Calculated properties

CsErP2O7 in P21/c; HSE06 (remark: 4f levels left out); calculated band-gap energy: 6.97 eV
NaYCr<sub>2</sub>O<sub>8</sub> in I-4m2; HSE06; calculated band-gap energy: 3.51 eV
NbV5Fe6 in Cmmm; r2SCAN; calculated band-gap energy: 0.00 eV
NaAg<sub>2</sub>OsBr<sub>8</sub> in P2/m; HSE06; calculated band-gap energy: 0.00 eV
Sr<sub>2</sub>GaSi in P2<sub>1</sub>/m; r2SCAN; calculated band-gap energy: 0.00 eV
EuSn<sub>2</sub>Br<sub>6</sub> in R-3m; HSE06; calculated band-gap energy: 1.59 eV
Pd2AuBi4 in R-3m; r2SCAN+rVV10; calculated band-gap energy: 0.00 eV
Gd<sub>3</sub>NiPdAgIn<sub>3</sub> in P-6; r2SCAN; calculated band-gap energy: 0.00 eV
Na<sub>2</sub>CaSbH in P4/mmm; r2SCAN; calculated band-gap energy: 0.92 eV
Rb<sub>2</sub>Hg<sub>2</sub>SnTe<sub>4</sub> in C2/m; HSE06; calculated band-gap energy: 0.75 eV
NaAgBe<sub>2</sub>F<sub>6</sub> in C2/c; r2SCAN; calculated band-gap energy: 3.73 eV
Ba<sub>6</sub>BiSe<sub>2</sub>I<sub>3</sub> in C2/m; HSE06; calculated band-gap energy: 0.00 eV
ZnPd<sub>2</sub>PtO<sub>6</sub> in Cmmm; HSE06; calculated band-gap energy: 0.23 eV
Ba<sub>4</sub>CuAu<sub>3</sub> in Pmm2; r2SCAN; calculated band-gap energy: 0.00 eV
UH12C8O6 in P-1; r2SCAN+rVV10; calculated band-gap energy: 2.72 eV
CdI<sub>2</sub> in P3m1; r2SCAN+rVV10; calculated band-gap energy: 2.65 eV; vs lab value: CdI2 (phase not stated): band gap = 3.48 eV